DFT results

wurtzite Al₀.₆₇Sc₀.₃₃N(0001) capacitor with short-circuited Ir(110) electrodes, single-domain ordered-alloy slab with 8 cation planes, minority cations forming zigzag chains, fcc iridium strained to fit the slab, atomically abrupt interfaces | PBEsol on r2SCAN+rVV10 geometries (remark: the same calculation in HSE06 missed its lab check) | E_C − E_F at the interface that the polarisation points away from 1.49 eV | Schottky barrier for electrons Φ_Bn (P toward the contact) 0.91 eV | E_F − E_V at the interface that the polarisation points away from 1.16 eV | hole Schottky barrier height with polarization pointing toward the interface 1.74 eV
silicon substituted on the Cu sublattice at the symmetric (112)[11̄0] tilt grain boundary in θ-CuAl₂, 1.21 solute atoms/nm² | RPBE (remark: not checked against measurements; may include another fault beside the boundary; a lower structure may exist; the solute's site lies off the boundary plane) | most-stable-site segregation energy, bulk CuAl₂ same-site reference, negative when bound 0.23 eV